DFT results

With HSE06 on r2SCAN geometries, we obtain for an O atom (bonded to 3 In and 1 Zn; 3.98 Å from the defect) at interstitial H (charge -1; as a hydroxyl; nearest metals Zn at 2.3 Å, Zn at 2.6 Å, In at 2.7 Å, In at 2.7 Å and In at 3.0 Å) in amorphous indium zinc oxide with an atomic In:Zn ratio of 5:1 (remark: such values missed their lab check; a learned potential made the glass; it may ionize in a larger cell; metals trap two of the electrons, and in HSE06 such forms are almost never as stable as charge +1; includes a lasting rearrangement of the glass) a NQCC C_Q for ¹⁷O of 2.25 MHz.